r2SCAN+rVV10 on rescaled rev-vdW-DF2 geometries run on B in place of one Al atom 4.2 Å below the Al/Ni-terminated NiAl(110) surface (remark: the same calculation in rev-vdW-DF2 missed its lab check on pure metals) finished: ΔE_sub (B from BH3(g) − 3/2 H2(g), Al to Al(s)) = 1.25 eV
transition-state theory on rev-vdW-DF2//r2SCAN+rVV10 run on dried a-SiO2 substrate with strained Si exposed at the surface and free OH at 1.4 groups/nm², B2H6 adsorbed, 1.45 nm² cell, gas at 10 Pa (remark: not checked against measurements; one patch of a glass that a learned potential made; the slab has a lower form) finished: log10 θ_mol,eq (fractional, non-reactive) at 250 °C = -7.0
BEEF-vdW on rescaled rev-vdW-DF2 geometries run on substitutional F at a lattice site 2.2 Å below the stepped Ir(211) surface (remark: the same calculation in rev-vdW-DF2 missed its lab check on pure metals) finished: reaction energy for substituting F for Ir, consuming HF(g) and yielding ½ H2(g) and Ir(s) = 3.68 eV, E_seg (vs. equivalent site 4.6 Å deep, negative when this site is preferred) = -0.66 eV
scalar-relativistic r2SCAN run on single gas-phase pair of neutral Sc and Pt atoms, lowest electronic state found, positive if the Pt end is positive finished: dipole moment μ at an interatomic distance of 1.3 Å = -4.91 D, dipole moment μ at an interatomic distance of 1.4 Å = 0.01 D, dipole moment μ at an interatomic distance of 1.5 Å = -0.31 D, dipole moment μ at an interatomic distance of 1.6 Å = -0.57 D, dipole moment μ at an interatomic distance of 1.8 Å = -1.08 D, dipole moment μ at an interatomic distance of 2 Å = -1.75 D
harmonic transition-state theory on rev-vdW-DF2 run on cleavage of the Al–N(CH3)2 bond in Al(N(CH3)2)(acac)* to form Al(acac)* and N(CH3)2* on Al/Ir-terminated IrAl(110), acac: acetylacetonate (remark: this method missed its lab check on barriers) finished: log10 k_fwd (s⁻¹) at 200 °C = 0.7, log10 k_fwd (s⁻¹) at 300 °C = 2.7, log10 k_fwd (s⁻¹) at 400 °C = 4.2, log10 of the reverse rate constant in s⁻¹ at 300 °C, per site at unit coverages = 6.9
scalar-relativistic CCSD(T) run on single gas-phase pair of neutral Mg and Cd atoms, lowest electronic state found, relative to the separate atoms (remark: not checked against measurements) finished: interaction energy ΔE_int at 1.8 Å = 5.747 eV, interaction energy ΔE_int at 2 Å = 3.163 eV, interaction energy ΔE_int at 2.2 Å = 1.734 eV, interaction energy ΔE_int at 2.4 Å = 0.937 eV, interaction energy ΔE_int at 2.6 Å = 0.495 eV, interaction energy ΔE_int at 2.8 Å = 0.253 eV
ωB97X-D3(BJ) run on gaseous SeHMe⁻, doublet, in loosely held pieces, anion of: hydrido(methyl)selenium (remark: the ion is at best metastable) finished: zero-point energy EZP = 1.010 eV, lowest harmonic frequency = 50 1/cm, highest vibrational frequency in the harmonic approximation = 3313 1/cm
DLPNO-CCSD(T)/CBS//B3LYP-D4 plus ωB97M-V/SMD solvation run on aqueous SiH2(OH)-GeH3 + HF reaction (Si–Ge cleavage, SiGe cluster model), 3 further explicit waters, etchant at 1 mol/L, associative path (remark: this method missed its lab check) finished: reactant-complex free energy at 25 °C, referenced to the free reactants = 23.3 kJ/mol, Gibbs free energy of the first intermediate (adduct) relative to the separated reactants at 25 °C = 69.8 kJ/mol, ΔG of TS2 vs. separated reactants (Si–Ge cleavage, 25 °C) = 66.6 kJ/mol, ΔG(IM2) relative to isolated reactants (bond cleaved, new group on central atom, T = 25 °C) = 54.8 kJ/mol, G(product complex) − G(separated reactants) at 25 °C = -86.0 kJ/mol
ωB97M-V/SMD//B3LYP-D4 with 12 explicit outer waters run on [Sb(OH)4(H2O)2]⁺(aq) = [Sb(OH)5(H2O)](aq) + H⁺(aq) (remark: this method missed its lab check; the method's mean absolute error on like measurements is 1.6 log units) finished: acid ionization constant (pK_a) at 25 °C = -0.5, standard free energy of reaction (ΔG°_r, 25 °C) = -2.9 kJ/mol
ωB97X-D3(BJ) run on gaseous PtO2⁻, doublet, anion of: platinum dioxide finished: Pt–O distance (center to ligand) = 1.750 angstrom, O–Pt–O angle = 170 degrees
r2SCAN run on a-InGaZnO (In:Ga:Zn = 1:3:2), O atom (bonded to 1 In and 3 Zn; 3.34 Å from the defect) at an O vacancy holding two H (charge +2; as one H on metal and a hydroxyl; the missing O was bonded to 2 In, 1 Ga and 1 Zn; nearest metals Ga at 1.7 Å, In at 2.2 Å, Zn at 2.6 Å, In at 2.7 Å and Ga at 3.7 Å) (remark: such values missed their lab check; a learned potential made the glass) finished: ¹⁷O quadrupole coupling C_Q (eQV_zz/h) = -2.84 MHz, electric field gradient asymmetry parameter = 0.44
harmonic transition-state theory on RPBE//rev-vdW-DF2 run on the reaction Zn(C2H5)2F* → Zn(C2H5)2* + F* on Mo(110) (remark: the path may not begin at the reactant's pose; no saddle was found on the path) finished: log10 of the reverse rate constant in s⁻¹ at 300 °C, per site at unit coverages = 10.0
ωB97M-V//ωB97X-D3(BJ) run on ligand-exchange pathway from BBr3 + SiH2Cl2 to BBr2Cl + SiH2BrCl in the gas phase (remark: not checked against measurements) finished: enthalpy of reaction at 298 K = -6.3 kJ/mol, reaction Gibbs energy ΔrG at 100 °C and 1 bar = -12.0 kJ/mol, reaction Gibbs energy ΔrG at 200 °C and 1 bar = -13.5 kJ/mol, reaction Gibbs energy ΔrG at 300 °C and 1 bar = -15.1 kJ/mol, reaction Gibbs energy ΔrG at 400 °C and 1 bar = -16.7 kJ/mol
rev-vdW-DF2//r2SCAN+rVV10 run on clean TiN(100), reaction [C4H9S]* + SiH2I2 → I* + [C4H9S]SiH2I at a full inhibitor layer of butanethiol (bound by BuSH → C4H9S* + ½ H2; 5.6 per nm²), 1.78 nm² cell (remark: not checked against measurements; other bonds change too; the reference layer relaxed to a lower form) finished: ΔEr for forming the adsorbed products from the non-interacting reactants = 0.13 eV, net reaction energy with reactants and products at infinite separation = 0.60 eV
LAK on r2SCAN geometries run on amorphous InGaZnO4 (cooled at 3 K/ps), O atom (bonded to 2 In, 1 Ga and 1 Zn; 3.08 Å from the defect) at an O vacancy holding one H (charge +1; as H on metal; the missing O was bonded to 1 In, 1 Ga and 1 Zn; nearest metals In at 1.7 Å, Ga at 2.1 Å, Zn at 2.2 Å, Zn at 2.8 Å and Ga at 3.0 Å) (remark: such values missed their lab check; a learned potential made the glass) finished: ¹⁷O quadrupole coupling C_Q (eQV_zz/h) = -1.91 MHz
PBEsol ΔSCF on r2SCAN geometries run on corundum (aluminum(III) oxide), Cl(O)-H(i) associate, charge +2, atom: O with 1 H at 0.99 Å and 3 Al at 1.86 to 2.10 Å, 1.0 Å from the defect (remark: such values missed their lab check) finished: O 1s core-level binding energy shift from the defect-free crystal = 2.14 eV
PBEsol (partly with r2SCAN force constants) + T-matrix and Boltzmann transport run on 3C-carborundum, point defect Mn(Si), charge +1, 2 unpaired electrons, no free-carrier scattering, 1e20 defects/cm³, 300 K, relaxation-time approximation (remark: the same calculation in r2SCAN missed its lab check on dopants that give free carriers; the defect's scattering is probably a little low; leaves out scattering by the defect's spin or reorientation; may not be converged in the phonon mesh; from a small supercell, whose images affect the defect strongly) finished: phonon frequency at 50% thermal conductivity accumulation = 3.3 THz, phonon MFP at 50% thermal conductivity accumulation = 940 nm
HSE06 on r2SCAN geometries run on a-InGaZnO (In:Ga:Zn = 1:2:1), In atom (bonded to 5 O; 3.50 Å from the defect) at interstitial H (charge -1; as H on metal; nearest metals Ga at 1.6 Å, Ga at 2.4 Å, Ga at 2.7 Å, Ga at 2.8 Å and Zn at 3.4 Å) (remark: such values missed their lab check, which had only other elements; a learned potential made the glass; usually not the lowest form at this charge; the sign means little, as η is near 1) finished: ¹¹⁵In nuclear quadrupole coupling constant (C_Q) = -268 MHz
rev-vdW-DF2 run on the reaction C2H2* + O* → CHC* + OH* on Ru(10-15) (remark: not checked against measurements) finished: reaction energy with each species adsorbed separately = -0.14 eV
r2SCAN+rVV10 run on monoclinic (P21/c) ZrO2 with Y on 12.5% of the cation sites and compensating vacancies on 3.12% of the O sites, with the dopants clustered on neighbouring sites, stress-free, Zr28Y4O62 cell finished: mean atomic charge of Y from Bader analysis = 2.23 e, mean atomic charge of Zr from Bader analysis = 2.68 e, mean atomic charge of O from Bader analysis = -1.35 e
PBEsol run on S at the Σ11 (113)[1-10] symmetric tilt grain boundary in fcc Cu, one solute atom per 0.85 nm² (remark: only its sign in r2SCAN was checked against measurements) finished: solute-induced change in the work of separation per solute atom in the Rice-Wang model, lowest-energy site on either fracture surface (negative = embrittling) = -2.04 eV
PBE0-D3(BJ)//ωB97X-D3(BJ) run on gas-phase reaction Si(CH3)3(N(CH3)2) + cyclo[OSiH2OSiH2] → Si(CH3)3(OSiH2OSiH2N(CH3)2), second reactant: a molecular model of a siloxane ring of two Si; surface modeled: silica (remark: not checked against measurements) finished: enthalpy of activation at 298 K (singlet pathway, from separated reactants) = 5.5 kJ/mol
ωB97X-D3(BJ) run on gaseous RuCl(CO)3⁻, singlet, anion of: tricarbonylchlororuthenium finished: q_Hirshfeld(Ru) = 0.09 e, q_Hirshfeld(Cl) = -0.46 e, lowest sum of C and O Hirshfeld charges within one carbonyl ligand = -0.24 e, most positive stockholder (Hirshfeld) charge on a single carbon monoxide ligand = -0.20 e
LC-ωPBE-D3(BJ)/SMD//B3LYP-D4 run on splitting of the Si–Si bond of the SiGeSn model cluster Si(SiH3)(SnH3)(OH)-SiH3 on reaction with the F⁻ anion under aqueous conditions, 3 further explicit waters, etchant at 1 mol/L, an alternative to the lowest path found, associative path (remark: this method missed its lab check) finished: free energy of activation ΔG_act (25 °C, max. rise from reactants or any prior minimum) = 95.9 kJ/mol
transition-state theory on optB88-vdW//r2SCAN+rVV10 run on a-HfO2 with a surface OH coverage of 6.7 per nm², reaction O-H* + Hf(MeCp)2Me(OMe) → O-Hf(MeCp)2(OMe)* + CH4 (Hf(MeCp)2Me(OMe) = methoxo(methyl)bis(methylcyclopentadienyl)hafnium), 1.19 nm² cell, gas at 10 Pa (remark: r2SCAN+rVV10 missed its lab check on sticking probabilities; a lower path may exist; one patch of a glass that a learned potential made; with estimated vibrations) finished: Arrhenius activation energy at 250 °C, relative to the adsorbed state = 0.97 eV, decadic logarithm of the rate coefficient in s⁻¹ for reaction out of the adsorbed state at 250 °C = 1.3, base-10 logarithm of the reverse rate coefficient in s⁻¹ at 250 °C = -9.2, base-10 logarithm of the reactive sticking coefficient, 250 °C = -2.5
LDA run on strontium- and germanium-codoped wurtzite GaN, with 8.33% and 8.33% of cation sites occupied, respectively, stress-free, one quasi-random Ga40Sr4Ge4N48 cell (remark: not checked against measurements; the atoms moved further after the cell was relaxed, which leaves some stress) finished: √(C33^D/ρ) = 7.41 km/s
DD-r2SCAN run on diamond cubic elemental silicon in Fd-3m, no. 227, N(Si)-C(i) associate, in its lowest form at each charge finished: relaxation volume of the defect with charge 0 = -20.2 Å^3, lower bound over defect orientations of the formation energy change per unit tensile biaxial strain in the (001) plane, defect charge 0 = 64 meV/%, maximum dE_f/dε over defect orientations for biaxial tensile strain in the (001) plane, charge state 0 = 344 meV/%, strain sensitivity of the defect formation energy under [110] uniaxial tensile stress, signed minimum over orientations (q = 0) = 14 meV/%, highest slope of formation energy vs. tensile strain among defect orientations, uniaxial stress along [110], charge 0 = 225 meV/%
r2SCAN+rVV10//rev-vdW-DF2 run on incoming H atom adsorbed on Rh(211) with 9.4 NH per nm² already on the surface, 1.07 nm² cell (remark: the same calculation in rev-vdW-DF2 missed its lab check on clean surfaces; the slab's lower magnetic state isn't used) finished: formation energy referenced to gas-phase H2 = -0.50 eV, change in adsorption energy relative to the clean surface (positive = weaker binding) = 0.17 eV
LDA run on monolayer SnSe2 on monolayer ZrSe2 in antiparallel AbC AcB stacking, sites lettered from the bottom, anions in capitals, strained to a common lattice (remark: not checked against measurements) finished: calculated band gap Eg = 0.28 eV
r2SCAN+rVV10 run on H2O adsorbed on bare β-Si3N4(0001), coverage 0.67 per nm², intact (remark: the search probably missed a loosely bound state; the surface is metastable, as it has a lower form; at best metastable, as a reacted form is lower in r2SCAN+rVV10) finished: surface distortion energy = 0.34 eV, E_def(adsorbate) = 0.00 eV, interaction energy of the deformed adsorbate and surface = 0.81 eV, change in nonlocal dispersion energy on adsorption = -0.23 eV, ΔZPVE upon adsorption = 0.15 eV, highest adsorbate harmonic frequency = 3664 1/cm
r2SCAN+rVV10 run on Ge(110) surface with each topmost Ge atom bonded to one H atom, etch step (*Ge)(*GeH)2GeH + HCl(g) → (*Ge)(*GeH)2GeCl + H2(g) (HCl replacing H), 1.36 nm² cell finished: out-of-plane dipole change per cell at the transition state (relative to the surface before reaction, positive outwards) = -0.47 e Å, Hirshfeld charge at the saddle point on the Ge atom taking part in the reaction = 0.16 e, Hirshfeld charge at the saddle point on the Cl atom taking part in the reaction = -0.27 e, change in supercell dipole along the outward surface normal, from the pre-reaction surface to the post-reaction surface free of gaseous products = -0.17 e Å
ωB97M-V//ωB97X-D3(BJ) run on gas-phase dissociative electron attachment e⁻ + Me2C=CH2 → CH3C(CH)CH3⁻ + H, parent molecule: isobutene (remark: not checked against measurements) finished: minimum energy thermochemically required for the reaction at 0 K = 4.03 eV